DFT results

Formula  System  Theory  Remark  O 1s BE shift (initial state only) vs. mean O BE of the defect-free film [eV]  O 1s BE shift (initial state only, same atom, defective minus pristine) [eV]
amorphous InGaZnO4 with a low mass density of 5.53 g cm⁻³  O atom (bonded to 2 In, 1 Ga and 1 Zn; 3.58 Å from the defect) at interstitial H (charge -1; as a hydroxyl; nearest metals Zn at 2.4 Å, Ga at 2.5 Å, In at 2.5 Å, In at 2.8 Å and Ga at 3.2 Å)  r²SCAN  not checked against measurements; a learned potential made the glass; metals trap two of the electrons, and in HSE06 such forms are almost never as stable as charge +1; includes a lasting rearrangement of the glass; without the cell's charged background, about 0.2 eV higher per unit of positive charge; with the core hole its sign may differ  0.09  0.13